Simulation summary

Compound	Symmetry	Method	P-type doping limit above the valence-band top [eV]	N-type doping limit below the conduction-band bottom [eV]
Lu2ZrO5	C2/c	the study of doping limits (r²SCAN, against HSE06's band edges)	2.17	0.845
MoIn2O6	P321	the study of doping limits (r²SCAN+rVV10, against HSE06's band edges)	2.32	0.17